Calculated properties

Compound  Space group  Method  Polycrystalline shear modulus in the Voigt-Reuss-Hill approximation [GPa]  Polycrystalline Young's modulus (Hill) [GPa]  C11 [GPa]  C12 [GPa]  C13 [GPa]
NaAg2InCl6  R3  WC  7.17  20.18  53.72  41.02  29.11